DFT results

According to rev-vdW-DF2, the band of the bend of OH bonded to Si (mixed with the Si-O stretch of OH bonded to Si; motion of the slab's own bonds; one mode per cell) at the reacting site before the step B-O-H* + Hf(NMe2)4 → B-O-Hf(NMe2)3* + HNMe2 (earlier: BCl3 binds at O-H and loses Cl as HCl, then H2O replaces the grafted group's Cl with OH, releasing HCl (twice)) on (101) surface of α-cristobalite SiO2 with 4.9 Q³ silanols/nm² (1.6 nm² cell) (remark: not checked against measurements) has an absolute IR intensity A per cell (E-field perpendicular to the surface) of 33 km/mol.